PBEsol gives the (001) surface of Fe2CoPd (space group Cmcm) (4.0 Å film) a net moment of 2.0 μB/atom.